| crystal | system | functional | remark | reaction energy of ligand uptake [eV] |
|---|---|---|---|---|
| β-ZrF₄(100) carrying one extra ZrF₄ formula unit | reaction Zr* + NMe3(g) → Zr(NMe3)* at the added Zr atom (originally bonded to 6 F), 1.54 nm² supercell | r2SCAN+rVV10 | not checked against measurements | -1.58 |
| YF3(010) with one added YF3 unit | reaction Y* + F* + Hacac(g) → Y(acac)* + HF(g) at the added Y atom (originally bonded to 6 F), 1.66 nm² cell | rev-vdW-DF2//r2SCAN+rVV10 | not checked against measurements | -0.33 |
| SnF₄ (001) surface | reaction Sn(CH3CN)* + CH3CN(g) → Sn(CH3CN)2* at a top Sn atom (originally bonded to 6 F), 1.65 nm² supercell | RPBE//r2SCAN+rVV10 | not checked against measurements; a state may be metastable | 0.26 |
| CdF₂ (111) surface | reaction Cd* + pyridine(g) → Cd(py)* (py = pyridine) at a top Cd atom (originally bonded to 7 F), 1.50 nm² supercell | r2SCAN+rVV10 | not checked against measurements | -1.07 |
| (111) crystal plane of beta-phase PbF₂, as a surface | reaction Pb(acac)* + F* + Sn(acac)2(g) → Pb(acac)2* + SnF(acac)(g) at a top Pb atom (originally bonded to 7 F), 1.35 nm² supercell | rev-vdW-DF2//r2SCAN+rVV10 | not checked against measurements; a state may be metastable; may include a rearrangement of the surface | -0.22 |
| ScF₃(100) surface at a six-coordinate site | reaction ScI2* + F* + SiI4(g) → ScI3* + SiFI3(g) at a top Sc atom (originally bonded to 6 F), 1.62 nm² supercell | ωB97M-V//r2SCAN+rVV10 | not checked against measurements; a state may be metastable | 0.34 |
| (100) crystal plane of beta-phase ZrF₄, as a surface | reaction Zr(CH3COO)3* + F* + CH3COOH(g) → Zr(CH3COO)4* + HF(g) at a top Zr atom (originally bonded to 6 F), 1.54 nm² supercell | ωB97M-V//r2SCAN+rVV10 | not checked against measurements; a state may be metastable | 0.77 |
| InF₃ (011̄2) surface | reaction In(OH)2* + F* + H2O(g) → In(OH)3* + HF(g) at a top In atom (originally bonded to 6 F), 1.17 nm² supercell | RPBE//r2SCAN+rVV10 | not checked against measurements | 0.17 |